Calculated properties

At the r2SCAN + spin-orbit coupling level, electrons in Ba3WO6 (R-3) shows a Seebeck coefficient at 900 K (doping 1e+18 per cm³) of -731 μV/K, a Seebeck coefficient at 900 K (doping 1e+19 per cm³) of -532 μV/K, a Seebeck coefficient at 900 K (doping 1e+20 per cm³) of -335 μV/K and a Seebeck coefficient at 900 K (doping 1e+21 per cm³) of -143 μV/K.